Computed values

r2SCAN+rVV10 gives layered hexagonal (held flat) ZnO with Na on 16.7% of the cation sites and In on 16.7% of the cation sites (stress-free, one quasi-random Zn32Na8In8O48 cell) (remark: not checked against measurements) a lattice constant a of 3.540 Å and a lattice constant c of 4.471 Å.
PBEsol on HSE06 geometries predicts that the Si$_{Hf}$–Si$_{Hf}$ center in zircon-type HfSiO$_4$ (charge +1, spin 1/2, about C1 symmetry, nucleus: Si with 4 O at 1.59 to 1.68 Å, part of the defect, 3.97 Å from the atom with the most spin) (remark: the isotropic part lacks core polarization) has an isotropic ²⁹Si hyperfine coupling a of 0.04 MHz and an axial ²⁹Si hyperfine coupling b (A∥ = a + 2b) of -0.17 MHz.